Relaxed structures from a DFT study of interstitial Si near the interface of SiO2 on Si(001) (model 3)

They can include metastable forms and reference structures, such as a clean host or a free molecule. Learned potentials proposed many of the starting structures, and made any amorphous part.

A periodic cell (H6O69Si134, charge -1, net moment 1 μB), relaxed in r2SCAN:
209
Lattice="10.8886 0 0 0 10.8886 0 0.5359 0.1607 30.0152" pbc="T T T"
O 2.803 8.217 0.163
O 8.286 2.727 0.269
Si 1.665 7.119 0.641
Si 3.923 9.334 0.65
Si 1.282 1.276 0.704
Si 4.389 4.07 0.656
Si 7.239 1.567 0.812
Si 7.439 7.39 0.799
Si 9.147 9.079 0.772
Si 9.387 3.787 0.903
Si 2.815 5.41 1.848
Si 2.82 0.054 1.984
Si 8.284 5.534 2.011
Si 0.085 8.207 2.003
Si 5.564 8.231 1.956
Si 5.649 2.753 2.089
Si 8.304 10.846 2.1
Si 10.917 2.604 2.172
Si 1.463 4.096 3.31
Si 4.198 6.783 3.262
Si 4.198 1.396 3.36
Si 6.935 4.184 3.419
Si 9.69 6.806 3.402
Si 1.434 9.596 3.359
Si 6.826 9.591 3.414
Si 9.608 1.28 3.53
Si 2.832 8.178 4.625
Si 2.825 2.769 4.69
Si 8.265 2.764 4.747
Si 0.144 5.445 4.73
Si 5.521 5.502 4.725
Si 8.258 8.198 4.686
Si 5.514 0.06 4.769
Si 0.121 10.873 4.822
Si 1.492 6.846 6.048
Si 1.466 1.419 6.085
Si 6.886 1.431 6.101
Si 4.168 4.136 6.069
Si 9.647 4.107 6.086
Si 6.898 6.863 6.068
Si 4.146 9.543 6.053
Si 9.597 9.53 6.106
Si 8.255 0.054 7.428
Si 5.528 2.794 7.424
Si 10.99 2.764 7.447
Si 2.829 5.503 7.427
Si 8.265 5.485 7.394
Si 5.532 8.223 7.415
Si 10.989 8.181 7.405
Si 2.806 10.923 7.404
Si 4.152 1.425 8.738
Si 9.607 1.416 8.803
Si 1.459 4.144 8.779
Si 6.904 4.148 8.772
Si 9.623 6.837 8.754
Si 4.185 6.871 8.795
Si 1.435 9.573 8.76
Si 6.874 9.599 8.777
Si 5.493 0.097 10.088
Si 2.824 2.78 10.111
Si 8.24 2.794 10.143
Si 5.557 5.505 10.129
Si 10.978 5.497 10.11
Si 2.808 8.249 10.122
Si 8.258 8.213 10.071
Si 10.982 10.934 10.123
Si 9.587 9.573 11.439
Si 1.471 1.416 11.465
Si 6.8 1.462 11.469
Si 4.186 4.141 11.474
Si 9.632 4.155 11.485
Si 1.448 6.864 11.456
Si 6.92 6.882 11.471
Si 4.141 9.666 11.471
Si 5.535 8.298 12.735
Si 8.149 10.925 12.708
Si 11.005 2.771 12.79
Si 2.83 5.512 12.792
Si 8.285 5.529 12.839
Si 10.961 8.223 12.78
Si 2.812 0.122 12.9
Si 5.475 2.807 12.914
Si 9.513 1.394 13.977
Si 4.182 6.968 14.068
Si 1.4 9.585 14.141
Si 1.514 4.112 14.152
Si 6.901 4.195 14.197
Si 9.655 6.896 14.206
Si 6.848 9.617 14.162
Si 4.119 1.482 14.38
Si 8.312 2.781 15.443
Si 5.653 5.772 15.419
Si 10.797 10.914 15.35
Si 11.061 5.481 15.472
Si 2.796 8.258 15.461
Si 8.264 8.294 15.496
Si 5.552 10.969 15.619
Si 2.925 3.058 15.757
O 0.747 1.243 16.073
Si 9.846 3.973 16.788
Si 4.174 4.713 16.782
Si 1.749 6.64 16.795
Si 9.354 9.853 16.848
Si 7.219 1.25 16.856
Si 7.008 6.954 16.919
Si 4.141 9.547 16.859
O 2.13 2.836 17.244
Si 0.597 2.28 17.311
O 8.301 0.122 17.378
O 2.989 5.713 17.353
H 3.286 10.396 17.749
O 5.046 4.174 18.063
Si 8.506 5.47 18.075
O 0.988 7.26 18.098
O 6.703 2.088 18.179
O 9.985 9.133 18.187
Si 5.575 8.346 18.272
O 11.129 1.361 18.593
O 9.391 6.625 18.836
Si 6.226 3.464 18.877
Si 10.548 7.761 18.858
O 7.52 4.504 19.093
O 6.169 9.626 19.161
O 4.888 7.354 19.392
H 9.829 4.497 19.942
Si 10.91 1.164 20.174
O 5.681 3.155 20.348
O 10.999 8.083 20.377
O 9.326 1.027 20.508
O 4.799 0.66 20.583
Si 5.751 10.239 20.613
O 0.716 10.674 20.69
O 0.646 2.461 20.877
Si 8.693 4.121 20.906
Si 4.737 7.491 21.002
Si 4.755 2.155 21.216
O 3.233 2.648 21.168
O 3.239 7.031 21.409
O 4.972 9.05 21.404
Si 10.954 9.349 21.376
O 7.076 10.721 21.375
O 1.718 4.79 21.494
O 8.32 5.66 21.49
Si 8.608 0.15 21.672
Si 1.81 3.172 21.724
O 5.838 6.581 21.74
O 9.403 9.632 21.747
Si 2.49 5.939 22.33
Si 7.103 5.945 22.51
O 5.351 2.223 22.72
O 0.846 9.036 22.749
O 8.721 0.909 23.085
O 6.678 4.533 23.165
O 3.638 5.165 23.176
O 1.55 2.74 23.254
O 1.497 6.624 23.4
O 7.559 6.98 23.674
Si 6.048 3.204 23.807
Si 0.717 7.938 23.927
H 1.794 3.315 23.987
O 10.071 7.558 24.213
Si 8.131 1.08 24.57
O 7.135 2.349 24.631
Si 3.886 4.943 24.749
Si 8.656 7.141 24.849
O 4.945 3.737 24.867
O 7.328 10.613 24.977
O 1.36 8.514 25.279
O 2.492 4.389 25.376
O 4.324 6.352 25.397
O 9.387 1.375 25.543
O 8.79 5.694 25.583
O 5.595 8.677 25.784
H 2.883 10.459 25.842
O 8.167 8.287 25.9
Si 7.017 9.431 26.041
O 0.779 2.648 26.266
Si 2.191 9.304 26.424
Si 4.668 7.525 26.466
Si 10.182 2.151 26.709
Si 2.034 3.563 26.694
O 3.306 8.239 26.984
O 9.365 3.508 27.084
Si 9.046 5.103 27.067
O 3.248 2.644 27.211
O 5.458 4.128 27.47
O 6.975 10.132 27.503
O 1.167 9.847 27.563
O 5.427 1.419 27.733
O 10.303 5.955 27.658
O 5.487 6.795 27.664
O 1.718 4.658 27.823
O 10.386 1.069 27.897
O 7.723 5.358 27.949
Si 4.652 2.813 27.991
Si 6.136 5.411 28.208
Si 6.169 0.208 28.526
Si 0.622 5.508 28.645
Si 11.087 10.657 28.587
O 9.971 9.65 29.194
O 1.387 6.755 29.315
O 5.076 10.195 29.309
H 7.691 7.329 29.378
O 7.211 0.917 29.524
O 4.407 3.11 29.568
H 2.314 2.37 29.699
O 10.856 4.51 29.709
O 5.841 5.298 29.797
O 1.023 0.262 29.881

A periodic cell (H6O69Si134), relaxed in r2SCAN:
209
Lattice="10.8886 0 0 0 10.8886 0 0.5359 0.1607 30.0152" pbc="T T T"
O 2.845 8.228 0.125
O 8.326 2.741 0.234
Si 1.316 1.288 0.647
Si 4.435 4.08 0.602
Si 1.705 7.126 0.584
Si 3.965 9.347 0.601
Si 9.19 9.09 0.733
Si 7.282 1.574 0.762
Si 7.479 7.401 0.754
Si 9.425 3.804 0.861
Si 2.862 5.424 1.801
Si 2.861 0.074 1.935
Si 5.608 8.247 1.915
Si 5.696 2.769 2.043
Si 8.324 5.551 1.977
Si 0.134 8.22 1.959
Si 0.072 2.622 2.128
Si 8.352 10.863 2.062
Si 4.244 6.8 3.219
Si 4.241 1.416 3.314
Si 1.509 4.118 3.268
Si 1.481 9.616 3.314
Si 6.979 4.199 3.379
Si 9.736 6.826 3.362
Si 6.872 9.61 3.373
Si 9.656 1.302 3.49
Si 2.883 8.204 4.59
Si 5.564 0.085 4.733
Si 2.876 2.794 4.657
Si 8.316 2.788 4.72
Si 0.196 5.473 4.698
Si 5.572 5.524 4.692
Si 8.309 8.223 4.66
Si 0.173 10.9 4.786
Si 4.22 4.163 6.04
Si 1.544 6.879 6.018
Si 6.949 6.887 6.039
Si 4.198 9.572 6.022
Si 1.517 1.446 6.055
Si 6.934 1.456 6.071
Si 9.699 4.138 6.056
Si 9.652 9.563 6.076
Si 2.862 0.069 7.385
Si 8.311 0.089 7.412
Si 0.157 2.798 7.428
Si 5.583 2.825 7.408
Si 2.885 5.539 7.408
Si 8.323 5.519 7.378
Si 0.163 8.222 7.387
Si 5.588 8.254 7.395
Si 4.204 1.461 8.724
Si 9.689 6.876 8.733
Si 9.664 1.455 8.789
Si 1.516 4.183 8.762
Si 6.963 4.181 8.757
Si 4.244 6.904 8.781
Si 1.494 9.616 8.751
Si 6.93 9.634 8.758
Si 5.556 0.14 10.082
Si 11.043 0.098 10.123
Si 2.876 2.822 10.108
Si 8.303 2.838 10.149
Si 5.622 5.541 10.124
Si 11.044 5.544 10.108
Si 2.873 8.291 10.121
Si 8.326 8.255 10.059
Si 9.647 9.622 11.432
Si 1.516 1.48 11.479
Si 6.858 1.505 11.472
Si 4.248 4.178 11.468
Si 9.698 4.21 11.489
Si 1.515 6.911 11.461
Si 7.003 6.914 11.455
Si 4.209 9.71 11.468
Si 8.215 0.088 12.718
Si 5.635 8.343 12.712
Si 11.06 2.847 12.831
Si 2.911 5.558 12.798
Si 11.017 8.273 12.785
Si 2.872 0.18 12.896
Si 5.536 2.856 12.931
Si 8.36 5.579 12.865
Si 9.541 1.473 14.003
Si 4.307 7.006 14.038
Si 1.455 9.65 14.13
Si 1.589 4.196 14.188
Si 6.965 4.246 14.219
Si 9.728 6.956 14.238
Si 6.929 9.648 14.164
Si 4.171 1.525 14.394
Si 10.858 0.117 15.344
Si 2.912 8.311 15.37
Si 8.313 2.817 15.516
Si 11.155 5.579 15.529
Si 5.755 5.838 15.456
Si 8.346 8.359 15.543
Si 5.597 10.971 15.597
Si 2.987 3.111 15.795
O 0.815 1.337 16.05
Si 9.889 4.042 16.763
Si 4.269 4.764 16.801
Si 1.915 6.769 16.782
Si 7.174 1.251 16.909
Si 4.191 9.56 16.851
Si 9.429 9.969 16.859
Si 7.099 7.03 16.997
Si 0.63 2.356 17.308
O 2.172 2.903 17.272
O 8.312 0.165 17.408
O 3.098 5.786 17.356
H 3.303 10.426 17.686
O 5.196 4.254 18.044
O 1.378 7.659 18.045
Si 8.759 5.673 18.1
O 6.467 1.929 18.223
O 10.171 9.343 18.183
Si 5.581 8.373 18.338
O 11.091 1.411 18.552
O 9.906 6.755 18.558
Si 10.873 8.003 18.777
Si 5.814 3.166 19.05
O 6.013 9.687 19.261
O 4.966 7.308 19.429
O 4.61 2.72 20.009
O 6.936 3.804 20.01
Si 10.81 1.254 20.132
Si 8.306 4.679 20.123
O 11.177 8.229 20.345
O 9.221 1.103 20.452
H 9.414 3.799 20.513
O 0.659 10.825 20.731
O 0.509 2.582 20.794
Si 5.654 10.159 20.785
O 4.484 0.366 20.995
Si 4.746 7.365 21.038
O 8.183 5.83 21.285
O 3.195 7.024 21.335
Si 4.338 1.934 21.386
O 1.75 4.76 21.39
Si 10.949 9.456 21.367
O 6.996 10.802 21.387
Si 8.553 0.174 21.611
O 5.142 8.841 21.57
O 9.354 9.653 21.61
O 5.683 6.32 21.819
O 2.869 2.327 21.901
Si 1.511 3.214 21.87
Si 2.432 5.942 22.254
O 5.405 2.315 22.542
Si 7.088 5.882 22.469
O 0.771 9.144 22.778
O 8.746 0.91 23.032
O 6.965 4.393 23.075
O 3.546 5.183 23.142
O 0.764 3.154 23.297
O 1.396 6.656 23.262
O 7.532 6.92 23.628
Si 6.107 3.186 23.705
Si 0.664 7.958 23.874
H 1.238 3.444 24.082
O 10.015 7.588 24.149
Si 8.149 1.042 24.521
O 7.072 2.24 24.582
O 5.027 3.82 24.728
Si 3.887 4.954 24.686
Si 8.634 7.103 24.801
O 7.401 10.543 24.918
O 4.315 6.364 25.341
O 1.336 8.441 25.252
O 2.541 4.346 25.356
O 9.392 1.383 25.497
O 8.827 5.659 25.522
O 5.583 8.695 25.746
H 2.851 10.416 25.729
O 8.129 8.207 25.885
Si 7.029 9.399 26.001
O 0.806 2.636 26.238
Si 4.665 7.529 26.413
Si 2.178 9.274 26.358
Si 10.197 2.147 26.663
Si 2.071 3.539 26.672
O 3.304 8.237 26.944
Si 9.074 5.095 27.016
O 9.389 3.502 27.058
O 3.276 2.611 27.196
O 5.47 4.128 27.412
O 1.179 9.847 27.508
O 7.011 10.125 27.454
O 10.333 5.948 27.609
O 5.494 6.796 27.605
O 5.483 1.424 27.691
O 1.753 4.643 27.795
O 10.395 1.064 27.853
O 7.743 5.366 27.887
Si 4.69 2.806 27.951
Si 6.155 5.415 28.139
Si 6.218 0.208 28.477
Si 11.113 10.662 28.535
Si 0.656 5.512 28.593
O 10.005 9.655 29.16
O 1.424 6.763 29.263
H 7.739 7.335 29.332
O 5.121 10.204 29.267
O 7.261 0.909 29.483
O 4.458 3.103 29.533
H 2.35 2.392 29.653
O 10.893 4.534 29.679
O 5.874 5.307 29.736
O 1.059 0.276 29.824

A periodic cell (H6O69Si134), relaxed in r2SCAN:
209
Lattice="10.8886 0 0 0 10.8886 0 0.5359 0.1607 30.0152" pbc="T T T"
O 2.852 8.231 0.117
O 8.32 2.739 0.229
Si 1.32 1.283 0.633
Si 4.452 4.065 0.586
Si 1.716 7.123 0.571
Si 3.975 9.347 0.594
Si 7.284 1.556 0.738
Si 9.201 9.074 0.738
Si 7.484 7.393 0.763
Si 9.4 3.812 0.873
Si 2.881 5.423 1.785
Si 2.866 0.074 1.926
Si 5.615 8.252 1.915
Si 5.7 2.752 2.034
Si 8.312 5.549 2.003
Si 0.146 8.209 1.959
Si 8.362 10.861 2.049
Si 0.079 2.632 2.107
Si 4.25 6.805 3.215
Si 4.244 1.415 3.312
Si 1.519 4.125 3.256
Si 1.488 9.618 3.308
Si 6.967 4.192 3.385
Si 9.742 6.827 3.368
Si 6.883 9.617 3.369
Si 9.664 1.313 3.474
Si 2.894 8.214 4.587
Si 5.576 0.095 4.731
Si 2.885 2.805 4.652
Si 8.327 2.796 4.717
Si 0.211 5.481 4.697
Si 5.573 5.533 4.695
Si 8.321 8.236 4.661
Si 0.182 0.026 4.775
Si 1.526 1.46 6.05
Si 4.225 4.176 6.043
Si 1.557 6.893 6.018
Si 6.959 6.899 6.035
Si 4.211 9.583 6.02
Si 6.946 1.469 6.071
Si 9.711 4.15 6.054
Si 9.664 9.582 6.074
Si 2.878 0.089 7.381
Si 8.328 0.11 7.413
Si 0.173 2.817 7.428
Si 5.6 2.845 7.407
Si 8.339 5.54 7.377
Si 2.9 5.559 7.412
Si 0.181 8.246 7.385
Si 5.604 8.272 7.395
Si 4.219 1.484 8.723
Si 9.705 6.904 8.73
Si 9.68 1.479 8.793
Si 1.53 4.206 8.764
Si 6.98 4.206 8.758
Si 4.262 6.926 8.785
Si 1.513 9.641 8.753
Si 6.946 9.656 8.757
Si 11.067 0.128 10.128
Si 5.577 0.168 10.08
Si 2.897 2.851 10.11
Si 5.644 5.568 10.13
Si 11.064 5.579 10.105
Si 2.895 8.32 10.124
Si 8.348 8.287 10.061
Si 8.327 2.873 10.152
Si 9.668 9.658 11.437
Si 1.537 1.516 11.485
Si 6.876 1.544 11.467
Si 4.264 4.21 11.476
Si 9.725 4.252 11.493
Si 1.533 6.944 11.464
Si 7.032 6.942 11.458
Si 4.235 9.74 11.472
Si 8.244 0.143 12.714
Si 5.668 8.374 12.712
Si 11.097 2.903 12.838
Si 2.926 5.593 12.806
Si 11.039 8.309 12.792
Si 2.902 0.219 12.897
Si 5.562 2.894 12.937
Si 8.396 5.621 12.878
Si 9.558 1.549 13.996
Si 4.333 7.037 14.033
Si 1.479 9.695 14.126
Si 1.619 4.242 14.227
Si 6.996 4.287 14.223
Si 6.967 9.693 14.15
Si 9.769 6.993 14.264
Si 4.197 1.567 14.402
Si 10.886 0.196 15.311
Si 2.945 8.353 15.357
Si 8.339 2.878 15.545
Si 5.774 5.869 15.455
Si 8.385 8.425 15.54
Si 5.628 0.115 15.58
Si 0.302 5.623 15.59
Si 3.033 3.153 15.833
O 0.834 1.409 16.045
Si 9.899 4.091 16.846
Si 1.992 6.826 16.812
Si 4.209 9.613 16.837
Si 9.473 10.059 16.829
Si 7.185 1.29 16.9
Si 4.336 4.794 16.856
Si 7.1 7.108 16.96
Si 0.655 2.402 17.323
O 2.199 2.942 17.3
O 8.339 0.223 17.403
O 3.164 5.83 17.388
H 3.316 10.492 17.652
O 5.277 4.311 18.11
Si 8.833 5.883 18.062
O 10.035 6.97 18.1
O 1.53 7.777 18.074
O 10.317 9.525 18.136
O 6.432 1.928 18.206
Si 5.582 8.413 18.321
O 11.108 1.449 18.556
Si 10.964 8.138 18.671
Si 5.859 3.165 19.086
O 6.028 9.711 19.255
O 4.971 7.339 19.406
O 8.482 5.769 19.64
O 4.634 2.749 20.038
O 7.046 3.659 20.049
Si 10.811 1.266 20.127
O 11.071 8.232 20.281
O 9.223 1.123 20.458
O 0.649 10.818 20.701
O 0.5 2.59 20.811
Si 8.139 4.645 20.754
Si 5.659 10.168 20.777
O 4.479 0.367 20.98
Si 4.786 7.365 21.018
H 9.322 3.845 21.103
O 3.247 6.993 21.346
Si 10.923 9.454 21.335
Si 4.337 1.93 21.392
O 1.776 4.755 21.413
O 6.99 10.826 21.382
Si 8.542 0.212 21.623
O 5.163 8.843 21.562
O 9.348 9.693 21.652
O 5.752 6.319 21.763
O 2.863 2.311 21.9
Si 1.513 3.211 21.883
Si 2.486 5.923 22.275
Si 7.065 5.711 22.494
O 5.396 2.288 22.567
O 0.792 9.104 22.707
O 8.689 0.976 23.038
O 3.582 5.145 23.176
O 0.767 3.155 23.312
O 1.463 6.654 23.285
O 6.69 4.457 23.442
O 7.705 6.851 23.471
Si 5.952 3.093 23.851
Si 0.726 7.971 23.859
H 1.21 3.513 24.088
O 10.094 7.589 24.192
Si 8.104 1.016 24.54
O 6.972 2.159 24.676
Si 3.815 4.879 24.738
Si 8.686 7.059 24.745
O 4.761 3.571 24.835
O 7.407 10.476 24.879
O 1.42 8.53 25.192
O 2.404 4.413 25.394
O 4.354 6.253 25.392
O 9.351 1.366 25.508
O 8.86 5.618 25.479
O 5.57 8.633 25.725
O 8.105 8.138 25.819
H 2.964 10.429 25.842
Si 7.019 9.341 25.967
O 0.797 2.581 26.262
Si 4.672 7.466 26.423
Si 2.231 9.277 26.377
Si 10.178 2.114 26.671
Si 2.036 3.52 26.696
O 3.304 8.17 26.941
Si 9.103 5.083 26.985
O 9.395 3.485 27.06
O 3.291 2.63 27.163
O 5.53 4.105 27.401
O 7 10.091 27.413
O 10.377 5.937 27.547
O 1.194 9.824 27.507
O 5.514 6.778 27.631
O 5.479 1.403 27.672
O 10.368 1.02 27.852
Si 4.706 2.8 27.923
O 1.735 4.566 27.877
O 7.783 5.384 27.862
Si 6.198 5.397 28.138
Si 6.226 0.187 28.447
Si 11.117 10.634 28.532
Si 0.652 5.516 28.596
O 1.44 6.766 29.243
O 10.021 9.616 29.16
H 7.751 7.323 29.341
O 5.136 10.189 29.254
O 7.277 0.894 29.447
O 4.465 3.104 29.505
H 2.362 2.374 29.631
O 10.818 4.612 29.695
O 5.926 5.273 29.734
O 1.058 0.268 29.817

A periodic cell (H6O69Si134), relaxed in r2SCAN:
209
Lattice="10.8886 0 0 0 10.8886 0 0.5359 0.1607 30.0152" pbc="T T T"
O 2.799 8.191 0.149
O 8.296 2.712 0.262
Si 4.363 4.052 0.642
Si 1.663 7.093 0.619
Si 3.91 9.32 0.62
Si 1.257 1.258 0.697
Si 7.427 7.358 0.731
Si 9.119 9.074 0.703
Si 7.223 1.579 0.805
Si 9.412 3.754 0.894
Si 2.797 5.383 1.839
Si 0.059 8.188 1.948
Si 5.554 8.189 1.907
Si 2.801 0.025 1.961
Si 8.277 5.51 1.961
Si 5.628 2.742 2.079
Si 8.275 10.816 2.064
Si 10.904 2.563 2.188
Si 4.193 6.745 3.231
Si 4.185 1.356 3.331
Si 1.453 4.059 3.298
Si 1.415 9.554 3.321
Si 6.934 4.158 3.386
Si 9.677 6.775 3.354
Si 6.81 9.541 3.373
Si 9.587 1.222 3.509
Si 2.809 8.128 4.592
Si 2.808 2.716 4.672
Si 8.241 2.71 4.72
Si 0.116 5.404 4.701
Si 5.509 5.455 4.7
Si 8.238 8.144 4.659
Si 5.493 10.889 4.736
Si 0.101 10.814 4.798
Si 4.156 4.075 6.039
Si 1.472 6.791 6.016
Si 6.882 6.802 6.045
Si 4.125 9.483 6.021
Si 1.447 1.356 6.058
Si 6.865 1.365 6.066
Si 9.625 4.048 6.053
Si 9.581 9.468 6.077
Si 5.501 2.714 7.398
Si 10.961 2.693 7.421
Si 2.803 5.433 7.398
Si 8.235 5.407 7.377
Si 10.966 8.112 7.384
Si 5.504 8.152 7.392
Si 2.78 10.852 7.383
Si 8.23 10.871 7.401
Si 4.132 1.341 8.716
Si 1.435 4.067 8.747
Si 6.87 4.056 8.749
Si 9.604 6.756 8.723
Si 1.414 9.496 8.74
Si 6.854 9.519 8.748
Si 9.582 1.335 8.775
Si 4.159 6.788 8.768
Si 8.225 8.114 10.047
Si 2.791 2.694 10.083
Si 8.2 2.692 10.127
Si 5.517 5.406 10.111
Si 10.952 5.415 10.088
Si 2.78 8.157 10.108
Si 10.947 10.845 10.104
Si 5.471 10.89 10.072
Si 1.441 1.327 11.431
Si 9.585 4.073 11.44
Si 1.422 6.77 11.445
Si 6.891 6.768 11.442
Si 9.561 9.459 11.411
Si 6.775 1.346 11.469
Si 4.14 4.044 11.46
Si 4.132 9.552 11.452
Si 10.956 2.692 12.732
Si 5.51 8.157 12.727
Si 8.115 10.773 12.703
Si 2.792 5.414 12.799
Si 8.244 5.42 12.832
Si 10.918 8.105 12.778
Si 5.433 2.704 12.896
Si 2.785 10.902 12.851
Si 9.493 1.29 13.894
Si 1.411 4.036 14.122
Si 4.174 6.836 14.094
Si 1.39 9.475 14.094
Si 6.848 4.09 14.188
Si 9.613 6.769 14.216
Si 6.84 9.425 14.168
Si 4.074 1.357 14.334
Si 10.768 10.809 15.253
Si 8.243 2.606 15.357
Si 2.76 8.142 15.443
Si 10.974 5.366 15.53
Si 5.64 5.649 15.496
Si 5.492 10.787 15.533
Si 8.233 8.091 15.583
Si 2.826 2.949 15.651
O 0.696 1.041 16.126
Si 7.152 1.033 16.739
Si 9.721 3.783 16.739
Si 4.063 4.553 16.729
Si 1.704 6.552 16.804
Si 4.116 9.411 16.847
Si 9.373 9.744 16.758
O 2.029 2.778 17.134
Si 7.014 6.757 17.079
Si 0.528 2.16 17.283
O 2.934 5.599 17.319
O 8.293 10.871 17.284
H 3.281 10.289 17.724
O 6.502 1.771 18.039
O 4.765 3.805 17.993
Si 8.004 4.737 18.109
O 1.062 7.23 18.138
O 10.23 9.262 18.066
Si 5.574 8.285 18.31
Si 6.191 3.285 18.561
O 11.171 1.359 18.661
Si 10.876 8.09 18.966
O 6.169 9.639 19.078
O 9.661 7.155 19.463
O 4.885 7.4 19.509
O 8.566 4.838 19.651
O 5.969 3.16 20.163
Si 10.997 1.51 20.252
O 0.748 8.684 20.265
O 4.877 0.761 20.501
Si 9.343 5.957 20.51
Si 5.849 10.356 20.512
O 9.421 1.412 20.635
O 0.736 2.926 20.664
O 3.408 2.882 20.84
O 0.886 0.312 21.035
Si 4.9 2.301 21.026
H 10.551 5.433 21.126
Si 4.761 7.67 21.107
O 7.223 10.871 21.158
O 1.946 5.057 21.328
O 5.148 9.211 21.424
Si 11.214 9.729 21.421
Si 2.038 3.439 21.475
O 9.591 9.816 21.464
Si 8.722 0.29 21.583
O 3.237 7.394 21.561
O 8.348 6.496 21.65
O 5.748 6.68 21.899
Si 2.509 6.183 22.334
O 5.394 2.438 22.563
Si 7.096 6.162 22.597
O 6.992 4.573 22.898
O 0.846 9.268 22.872
O 2.015 2.883 22.995
O 8.769 0.83 23.096
O 3.626 5.411 23.191
O 1.332 6.741 23.29
H 1.289 3.07 23.593
Si 6.182 3.368 23.627
Si 0.619 8.052 23.919
O 7.366 7.002 23.955
O 9.937 7.735 24.12
Si 8.114 1.107 24.536
O 7.181 2.419 24.468
O 5.17 4.022 24.701
Si 3.944 5.065 24.719
Si 8.631 7.248 24.933
O 7.273 10.684 24.99
O 1.256 8.445 25.341
O 2.633 4.391 25.361
O 4.299 6.466 25.429
O 9.341 1.417 25.543
O 8.946 5.815 25.631
H 2.751 10.461 25.707
O 5.592 8.753 25.851
O 8.19 8.396 25.998
O 0.746 2.692 26.078
Si 7.007 9.513 26.08
Si 2.123 9.327 26.394
Si 4.639 7.613 26.506
Si 2.002 3.584 26.59
Si 10.185 2.208 26.659
O 3.278 8.343 27
O 9.397 3.569 27.077
Si 9.013 5.148 27.1
O 3.116 2.619 27.249
O 5.259 4.179 27.44
O 1.137 9.899 27.549
O 6.979 10.226 27.529
O 5.353 1.455 27.716
O 1.562 4.693 27.664
O 5.409 6.851 27.721
O 7.588 5.316 27.822
O 10.434 1.158 27.87
O 10.148 6 27.894
Si 4.537 2.824 27.985
Si 6.025 5.421 28.17
Si 6.114 0.267 28.522
Si 11.057 10.708 28.561
Si 0.587 5.485 28.659
O 9.916 9.706 29.141
O 1.419 6.708 29.294
H 7.676 7.275 29.315
O 5.042 10.216 29.294
O 7.138 0.986 29.524
O 4.353 3.092 29.577
H 2.276 2.357 29.696
O 10.976 4.426 29.756
O 5.815 5.265 29.773
O 0.969 0.257 29.892
